1. GaAlIn₂Se₂Te₂ (Pm), two-dimensional (2D) nanosheet, number of layers: 1: PBE+D3(BJ) hole effective mass (harmonic mean over directions) 0.237 m₀
2. GaBAl₆N₈ (Pm): PBEsol+D3(BJ) hole effective mass (harmonic mean over directions) 0.833 m₀
3. PtSnS₂Se₂ (P2/m), two-dimensional (2D) nanosheet, number of layers: 1: r2SCAN+rVV10 hole effective mass (harmonic mean over directions) 0.513 m₀
4. 3R-molybdenum disulfide (R3m), two-dimensional (2D) nanosheet, number of layers: 1: LDA (VWN) hole effective mass (harmonic mean over directions) 0.566 m₀
5. ordered SnSe₁.₇₅S₀.₂₅ (R3m): DFT (PBE) (remark: doubtful) hole effective mass (harmonic mean over directions) 0.683 m₀
6. Sn₂SiGeS₄Se₄ (C2): GLLB-SC hole effective mass (harmonic mean over directions) 0.774 m₀
7. delta-GaSe (P63mc), sheet, 1 layer: DFT-LDA hole effective mass (harmonic mean over directions) 3.067 m₀
8. AuRbI₂Br (P1̄): DFT (PBE) (remark: doubtful: the gap is so narrow that the bands may be inverted) hole effective mass (harmonic mean over directions) 0.180 m₀